Calculated properties

Cs4BiAsO5 [Cm] was studied in MACE-MPA-0+D3(BJ) (machine-learned potential) (remark: without LO-TO splitting), where its highest Γ-point phonon frequency equals 704 cm^-1. Within DFT-PBEsol, Mn2IrNi3Ga2 [P-4m2, No. 115] (remark: without LO-TO splitting) is found to have a highest Γ-point phonon frequency of 276 cm^-1. FeMg6Ge2 [P-62m, No. 189] was studied in MACE-MPA-0 (machine-learned potential) (remark: without LO-TO splitting), where its highest Γ-point phonon frequency equals 246 cm^-1. Ca3GeO5 [P-43m, No. 215] was studied in DFT-PBEsol (remark: without LO-TO splitting), where its highest Γ-point phonon frequency equals 754 cm^-1. C5H4Br2OS2 [C2/c, No. 15] (at p = 4 GPa) was studied in r²SCAN+D3(BJ) (remark: without LO-TO splitting), where its highest Γ-point phonon frequency equals 3229 cm^-1. Within DFT-PBEsol, Au2AlGaO4 [R-3m, No. 166] (remark: without LO-TO splitting) is found to have a highest Γ-point phonon frequency of 715 cm^-1. Within MACE-MPA-0 (machine-learned potential), HgMn6Se7 [I-4m2] (remark: without LO-TO splitting) is found to have a highest Γ-point phonon frequency of 196 cm^-1. Within MACE-MPA-0 (machine-learned potential), CoNi2Sn8 [P-1, No. 2] (remark: without LO-TO splitting) is found to have a highest Γ-point phonon frequency of 252 cm^-1. TaIr [Pm-3m, No. 221] was studied in DFT-PBEsol (remark: without LO-TO splitting), where its highest Γ-point phonon frequency equals 73 cm^-1. Within DFT-PBEsol, SrPdH6 [R-3m, No. 166] (remark: without LO-TO splitting) is found to have a highest Γ-point phonon frequency of 1971 cm^-1. Within DFT-PBEsol, Ba2Cu2ZnO2S2 [I4/mmm] (remark: without LO-TO splitting) is found to have a highest Γ-point phonon frequency of 477 cm^-1. Cd3Hg2ZnTe6 [Cm, No. 8] was studied in Stillinger-Weber (force field) (remark: without LO-TO splitting), where its highest Γ-point phonon frequency equals 254 cm^-1. Within SevenNet-0 (machine-learned potential), Rh6AgCu [C2/m, No. 12] (remark: without LO-TO splitting) is found to have a highest Γ-point phonon frequency of 193 cm^-1. Within PET-OMat-S (machine-learned potential), Li2HPSe4 [P1, No. 1] (remark: without LO-TO splitting) is found to have a highest Γ-point phonon frequency of 2191 cm^-1. Within DFT-PBEsol, wurtzite-derived BeSiN2 (under uniaxial strain of -2.4% in the [010] direction, other dimensions fixed) (remark: without LO-TO splitting) is found to have a highest Γ-point phonon frequency of 950 cm^-1. ordered Hf0.75Zr0.25O2 [P-4m2, No. 115] was studied in DFT-PBEsol (remark: without LO-TO splitting), where its highest Γ-point phonon frequency equals 669 cm^-1. La2Cu4GeSb3 [P-4m2, No. 115] was studied in DFT-PBEsol (remark: without LO-TO splitting), where its highest Γ-point phonon frequency equals 219 cm^-1. MnGa2Al6 [P-62m] was studied in DFT-HSE06 (remark: without LO-TO splitting), where its highest Γ-point phonon frequency equals 338 cm^-1. Within MACE-MPA-0 (machine-learned potential), Zr5N4 [I4/m] (remark: without LO-TO splitting) is found to have a highest Γ-point phonon frequency of 478 cm^-1. Within DFT-PBEsol, Na2SiN2 [C2/m] (remark: without LO-TO splitting) is found to have a highest Γ-point phonon frequency of 1238 cm^-1. MgSnTe2 [P4/nmm, No. 129] was studied in DFT-PBEsol (remark: without LO-TO splitting), where its highest Γ-point phonon frequency equals 239 cm^-1. Within r²SCAN+D3(BJ), C14H10Al2Cl4O4 [P-1, No. 2] (remark: without LO-TO splitting) is found to have a highest Γ-point phonon frequency of 3212 cm^-1. C5H4N2O2 [P21/m, No. 11] (at p = 1 GPa) was studied in HSE06+D3(BJ) (remark: without LO-TO splitting), where its highest Γ-point phonon frequency equals 3288 cm^-1. Within PET-OMat-S (machine-learned potential), ordered Hg0.5Mg0.5Se [R3m, No. 160] (remark: without LO-TO splitting) is found to have a highest Γ-point phonon frequency of 258 cm^-1. Within MACE-MPA-0 (machine-learned potential), Cd7Se3Te4 [R3m, No. 160] (remark: without LO-TO splitting) is found to have a highest Γ-point phonon frequency of 176 cm^-1. NiIr2Cu3 [Pmmm, No. 47] was studied in DFT (LDA) (remark: without LO-TO splitting), where its highest Γ-point phonon frequency equals 256 cm^-1. Within DFT (LDA), AgNiSn [F-43m, No. 216] (remark: without LO-TO splitting) is found to have a highest Γ-point phonon frequency of 231 cm^-1. Within DFT-PBEsol, Sc2Co3Al [P63/mmc] (remark: without LO-TO splitting) is found to have a highest Γ-point phonon frequency of 393 cm^-1. Within PET-OMat-S+D3(BJ) (machine-learned potential), C2H6N10S2 [P-1, No. 2] (remark: without LO-TO splitting) is found to have a highest Γ-point phonon frequency of 2979 cm^-1. Ti4FeAl5 [P4/mmm, No. 123] was studied in PET-OMat-S (machine-learned potential) (remark: without LO-TO splitting), where its highest Γ-point phonon frequency equals 335 cm^-1. PtCo3Al4 [Im-3m] was studied in MACE-MPA-0 (machine-learned potential) (remark: without LO-TO splitting), where its highest Γ-point phonon frequency equals 373 cm^-1. Within MACE-MPA-0 (machine-learned potential), Sn4Cd2STe5 [P3m1] (remark: without LO-TO splitting) is found to have a highest Γ-point phonon frequency of 164 cm^-1.